DFT results

Calculations on the exchange reaction ZrHF3(g) + BH3(g) → ZrH2F2(g) + BH2F(g) with collision-limit rate theory on ωB97M-V//ωB97X-D3(BJ) (remark: not checked against measurements; no saddle was found, and the real rate may be far lower; the pair may be trapped as a complex) yield a log10 of an upper limit on the reaction probability per collision at 100 °C in the high-pressure limit of -10.7, a log10 of an upper limit on the reaction probability per collision at 200 °C in the high-pressure limit of -8.3, a log10 of an upper limit on the reaction probability per collision at 300 °C in the high-pressure limit of -6.8 and a log10 of an upper limit on the reaction probability per collision at 400 °C in the high-pressure limit of -5.7.
Calculations on the exchange reaction ScHCl2(g) + SiH4(g) → ScH2Cl(g) + SiH3Cl(g) with collision-limit rate theory on ωB97M-V//ωB97X-D3(BJ) (remark: not checked against measurements; no saddle was found, and the real rate may be far lower) yield a log10 of an upper limit on the reaction probability per collision at 100 °C in the high-pressure limit of -18.5, a log10 of an upper limit on the reaction probability per collision at 200 °C in the high-pressure limit of -14.4, a log10 of an upper limit on the reaction probability per collision at 300 °C in the high-pressure limit of -11.8 and a log10 of an upper limit on the reaction probability per collision at 400 °C in the high-pressure limit of -9.9.
With collision-limit rate theory on ωB97M-V//ωB97X-D3(BJ), we obtain for the exchange reaction Ti(C2H5)2F2(g) + Zn(C2H5)2(g) → Ti(C2H5)3F(g) + Zn(C2H5)F(g) (remark: not checked against measurements; no saddle was found, and the real rate may be far lower) a log10 of an upper limit on the reaction probability per collision at 100 °C in the high-pressure limit of -15.0, a log10 of an upper limit on the reaction probability per collision at 200 °C in the high-pressure limit of -11.8, a log10 of an upper limit on the reaction probability per collision at 300 °C in the high-pressure limit of -9.7 and a log10 of an upper limit on the reaction probability per collision at 400 °C in the high-pressure limit of -8.3.
Calculations on Br + AlH(CH3)2 → HBr + Al(CH3)2 (abstraction, gas phase) with collision-limit rate theory on ωB97M-V//ωB97X-D3(BJ) (remark: no saddle was found, and the real rate may be far lower; the pair may be trapped as a complex) yield a log10 of an upper limit on the reaction probability per collision at 100 °C in the high-pressure limit of -0.2, a log10 of an upper limit on the reaction probability per collision at 200 °C in the high-pressure limit of -0.2, a log10 of an upper limit on the reaction probability per collision at 300 °C in the high-pressure limit of -0.1 and a log10 of an upper limit on the reaction probability per collision at 400 °C in the high-pressure limit of -0.1.